Simulation summary

Task: estimate the r2SCAN+rVV10 result for indium niobate (110) [P2/c] covered by yttrium orthoaluminate (100) [Pnma].
Answer: interfacial work of separation 2.26 J m⁻², shortest film–substrate distance 1.86 Å and interface dipole potential step ΔV -0.142 eV

Task: estimate the r2SCAN result for SrLaN4 (C2).
Answer: mean atomic volume 15 Å^3/atom

Q: What does r2SCAN+rVV10 with HSE06 band edges give for Ba3P2O8(0001) [R-3m] covered by rubidium bromide (100) [Fm-3m]?
A: The VBO (RbBr relative to Ba3P2O8) is -0.163 eV and the CBO (RbBr relative to Ba3P2O8) is -1.86 eV.

Q: What does HSE06 with spin–orbit coupling give for Zn0.0625Mg0.9375S0.75Se0.25/magnesium sulfide on ZnSe(001)?
A: The CBO (MgS relative to Zn0.0625Mg0.9375S0.75Se0.25) is 0.137 eV, the VBO (Zn0.0625Mg0.9375S0.75Se0.25 relative to MgS) is 0.455 eV, the calculated energy gap of Zn0.0625Mg0.9375S0.75Se0.25 is 3.95 eV and the calculated energy gap of MgS is 4.54 eV.

Q: What does r2SCAN+rVV10 give for magnesium(0001) [P63/mmc] covered by cobalt(111) [Fm-3m]?
A: The interfacial work of separation is 2.71 J m⁻², the shortest film–substrate distance is 2.51 Å and the contact potential difference (CPD) is 1.47 eV.

Task: estimate the r2SCAN+rVV10 result for copper gallium sulfide (110) [I-42d] covered by copper germanium sulfide (010) [Cc].
Answer: interfacial work of separation 1.36 J m⁻², shortest film–substrate distance 2.26 Å and interface dipole potential step ΔV 0.307 eV

Task: estimate the r2SCAN+rVV10 result for molybdenum ditelluride (0001) [P63/mmc] covered by indium monoselenide (0001) [R3m].
Answer: interfacial work of separation 0.243 J m⁻², shortest film–substrate distance 3.73 Å and interface dipole potential step ΔV 0.101 eV

Q: What does r2SCAN+rVV10 give for PtSe2 on MoSe2?
A: The areal binding energy is 16.0 meV/Å^2, the interface spacing is 3.49 Å and the potential step due to the interface dipole is 0.0614 eV.

Q: What does r2SCAN+rVV10 give for Nb(110) on MgF2(100) (rutile structure) (remark: this method failed a lab check: a work of adhesion's change between two substrates)?
A: The interfacial work of separation is 0.670 J m⁻², the adhesion work (no more than twice the surface energy of the metal) is 0.667 J m⁻² and the wetting angle θ is 137 degrees.

Task: estimate the r2SCAN+rVV10 with HSE06 band edges result for gallium oxide (100) [C2/m] covered by nickel oxide (100) [Fm-3m].
Answer: VBO (NiO relative to Ga2O3) 1.66 eV and CBO (NiO relative to Ga2O3) 2.12 eV

Q: What does r2SCAN+rVV10 with HSE06 band edges give for Mo0.25W0.75Te2 on MoTe2 (remark: this method failed a lab check: barrier for holes)?
A: The VBO (MoTe2 relative to Mo0.25W0.75Te2) is -0.270 eV.

Task: estimate the r2SCAN+rVV10 with HSE06 band edges result for gallium arsenide (110) [F-43m] covered by silicon diselenide (010) [Ibam].
Answer: VBO (SiSe2 relative to GaAs) -1.08 eV and CBO (SiSe2 relative to GaAs) 0.273 eV

Task: estimate the r2SCAN+rVV10 result for cadmium sulfide (100) [F-43m] covered by V3B4(001) [Immm] (remark: this method failed a lab check: work of separation).
Answer: interfacial work of separation 2.64 J m⁻²

Task: estimate the r2SCAN+rVV10 with HSE06 band edges result for lutetium nitride (100) [Fm-3m] covered by BiGaO3(001) [Pcca].
Answer: VBO (BiGaO3 relative to LuN) -2.01 eV and CBO (BiGaO3 relative to LuN) -0.130 eV

Task: estimate the DD-r2SCANH with spin-orbit coupling result for CaBiO2I (I4mm).
Answer: smallest vertical gap relative to the band gap Eg, both from DD-r2SCANH 0.18 eV

Task: estimate the r2SCAN result for LaMnSi2 (Cmcm).
Answer: bulk modulus K 85 GPa

Task: estimate the HSE06 with r2SCAN's spin-orbit shift result for SnO on PtSTe.
Answer: calculated energy gap of PtSTe 1.23 eV and calculated energy gap of SnO 3.96 eV

Q: What does r2SCAN+rVV10 give for I4/mcm Nb5Si3(110) on P21/m Zn3Mo2O9(001)?
A: The shortest film–substrate distance is 1.93 Å.

Q: What does a dielectric-dependent hybrid with spin–orbit coupling give for strontium zirconate/SrxCa1−xZrO3 (x = 0.5) on NdScO3(001) (remark: this method failed a lab check: barrier for electrons)?
A: The CBO (Sr0.5Ca0.5ZrO3 relative to SrZrO3) is 0.123 eV.

Task: estimate the r2SCAN+rVV10 with HSE06 band edges result for VFeSb(110) [F-43m] covered by potassium bismuth sulfide (10-14) [R-3m].
Answer: VBO (KBiS2 relative to VFeSb) -1.45 eV and CBO (KBiS2 relative to VFeSb) -1.20 eV

Task: estimate the r2SCAN+rVV10 result for titanium nitride (001) deposited on lanthanum scandate (100) (remark: this method failed a lab check: a work of adhesion's change between two substrates).
Answer: interfacial work of separation 1.06 J m⁻², adhesion work (no more than twice the surface energy of the metal) 1.06 J m⁻² and wetting angle θ 114 degrees

Q: What does r2SCAN+rVV10 give for AlGaAs2(112) [P-4m2] [zincblende (110)] covered by magnesium aluminate (110) [Fd-3m]?
A: The interfacial work of separation is 1.39 J m⁻², the shortest film–substrate distance is 1.80 Å and the interface dipole potential step ΔV is -1.37 eV.

Q: What does r2SCAN+rVV10 give for ScAl3N4(010) [Cm] [wurtzite (11-20)] covered by platinum silicide (011) [Pnma]?
A: The shortest film–substrate distance is 1.73 Å and the interface dipole potential step ΔV is 1.68 eV.

Task: estimate the r2SCAN+rVV10 result for R-3m Ti5Al2C3(0001) on P21/m HfS3(001).
Answer: shortest film–substrate distance 2.31 Å and interface dipole potential step ΔV 0.343 eV